[non-SCC DFTB (tight binding)] SiO2 (P6222): total-energy difference E − E_P213 = -4.88 meV atom⁻¹
[GGA-PBE] CoSi (Fm-3m) (remark: doubtful: it includes the strain energy of another functional's geometry): total-energy difference E − E_P213 = 708.9 meV atom⁻¹
[PET-OMat-S (machine-learned potential)] NiSi (P6₃/mmc), started as wurtzite: total-energy difference E − E_P213 = 358.7 meV atom⁻¹
[r²SCAN] RuSi (P6₃/mmc), started as wurtzite: total-energy difference E − E_P213 = 615.8 meV atom⁻¹
[revPBE] FeSi (Fm3̄m) (remark: not the ground state; doubtful: it includes the strain energy of another functional's geometry): total-energy difference E − E_P213 = 726.5 meV atom⁻¹
[GGA-PBE] OsSi (P63/mmc), started as NiAs type: total-energy difference E − E_P213 = 316.9 meV atom⁻¹
[GGA-PBEsol] B2 AlNi (Pm3̄m) (remark: doubtful: it includes the strain energy of another functional's geometry): total-energy difference E − E_P213 = -35.29 meV atom⁻¹
[GGA-PBE] PtMg (Pm3̄m) (remark: doubtful: it includes the strain energy of another functional's geometry): total-energy difference E − E_P213 = -118.0 meV atom⁻¹
[PET-OMAD-S (machine-learned potential)] PdSi (Fm3̄m): total-energy difference E − E_P213 = 316.1 meV atom⁻¹
[GGA-PBE] RuGe (P6₃/mmc), started as wurtzite: total-energy difference E − E_P213 = 513.1 meV atom⁻¹
[MEAM (force field)] AlPt (R3̄m): total-energy difference E − E_P213 = 32.01 meV atom⁻¹
[MACE-MPA-0 (machine-learned potential)] MnSi (P63/mmc): total-energy difference E − E_P213 = 760.8 meV atom⁻¹
[LDA] SnHf (Pm3̄m) (remark: doubtful: it includes the strain energy of another functional's geometry): total-energy difference E − E_P213 = 195.5 meV atom⁻¹